hydrogen grain-boundary diffusion along the CSL Σ5 (210)[001] symmetric tilt boundary in face-centred cubic iridium by PBEsol (remark: the same calculation in r2SCAN missed its lab check) → E_seg relative to the most stable bulk Ir site (negative = bound) -0.88 eV